Calculated properties

r²SCAN+rVV10 predicts that Tl4Y3BiTe8 (space group R-3m, No. 166) has a mean Bader basin volume (Tl) of 32.0 Å³, a mean Bader basin volume (Y) of 16.7 Å³, a mean Bader basin volume (Bi) of 26.2 Å³ and a mean Bader basin volume (Te) of 43.2 Å³.
r²SCAN+U gives Ac3PuO7 (space group Cmcm) a site moments (Pu) of 2.79 μB.